First-principles data

* ThB$_{12}$ (thorium dodecaboride) in Fm$\bar{3}$m, No. 225, (110) slab: r2SCAN surface energy γ 2.65 J m-2
* CdSb$_{2}$(321) in I4$_{1}$22, No. 98: r2SCAN+rVV10 (remark: may be polar) surface energy γ 0.56 J m-2
* TmCu2Ge2 in I4/mmm, (116)-oriented surface: r2SCAN surface energy γ 1.21 J m-2
* Ba$_{2}$CaWO$_{6}$ (barium calcium tungstate) in I4/m, No. 87, (112) slab: r2SCAN surface energy γ 1.14 J m-2
* YScO$_{2}$(01$\bar{1}$2) in R$\bar{3}$m, No. 166: PBEsol surface energy γ 0.87 J m-2
* La$_{2}$GdO$_{3}$(0001) in P$\bar{3}$m1, No. 164: r2SCAN+rVV10 surface energy γ 1.25 J m-2
* Cu$_{2}$In$_{2}$Se$_{3}$S(110) in C2, No. 5: r2SCAN surface energy γ 0.44 J m-2
* La$_{7}$Ag$_{8}$ScO$_{16}$($\bar{2}$11) in P$\bar{1}$, No. 2: r2SCAN surface energy γ 0.55 J m-2
* AcAg(321) in Pm$\bar{3}$m, No. 221: r2SCAN surface energy γ 0.78 J m-2
* EuH(211) in Fm$\bar{3}$m, No. 225: r2SCAN surface energy γ 0.63 J m-2
* Li$_{3}$Mg$_{5}$PbBi$_{3}$(10$\bar{1}$4) in R3m, No. 160: r2SCAN surface energy γ 0.44 J m-2
* K$_{3}$I$_{2}$Br(10$\bar{1}$2) in P$\bar{3}$m1, No. 164: r2SCAN surface energy γ 0.11 J m-2
* CuMg2GaS4 in Pmn21, (110) surface: r2SCAN surface energy γ 0.50 J m-2
* Ge$_{3}$Te$_{2}$Se(10$\bar{1}$2) in P3m1, No. 156: r2SCAN+rVV10 surface energy γ 0.36 J m-2
* BiMg$_{2}$VO$_{6}$(301) in Pnma, No. 62: r2SCAN surface energy γ 0.79 J m-2
* Gd$_{4}$Sb$_{3}$(321) in I$\bar{4}$3d, No. 220: r2SCAN+rVV10 surface energy γ 1.14 J m-2
* Cu$_{5}$Au$_{6}$(011) in Immm, No. 71: RPBE surface energy γ 0.73 J m-2
* TmCoGe$_{2}$(131) in Cmcm, No. 63, non-spin-polarized: r2SCAN surface energy γ 1.15 J m-2
* Y$_{5}$Sb$_{4}$Se(010) in Immm, No. 71: r2SCAN+rVV10 surface energy γ 0.72 J m-2
* Zr$_{4}$Pd$_{2}$N(100) in Fd$\bar{3}$m, No. 227: r2SCAN surface energy γ 2.04 J m-2
* TiZn$_{8}$Si$_{7}$Sb$_{16}$(211) in I$\bar{4}$, No. 82: r2SCAN (remark: may be polar) surface energy γ 0.71 J m-2
* Cu$_{2}$InAlSe$_{3}$S(010) in P1, No. 1: r2SCAN surface energy γ 0.45 J m-2
* In$_{3}$AlSb$_{4}$(331) in P$\bar{4}$3m, No. 215: r2SCAN+rVV10 surface energy γ 0.70 J m-2
* YNiSb in F-43m, (100) surface, no spin: r2SCAN+rVV10 (remark: may be polar) surface energy γ 1.52 J m-2